Simulation summary

GeBO3 (space group Cm) / r²SCAN / mass density 2.65 g/cm^3 / formation energy with respect to competing phases 94 meV atom⁻¹ / atomization energy per atom 5.71 eV atom⁻¹
CoCr5Ga3 (space group I4mm) / GGA-PBEsol / mass density 8.09 g/cm^3 / formation energy with respect to competing phases 77 meV atom⁻¹ / DOS(E_F) 0.62 per eV per atom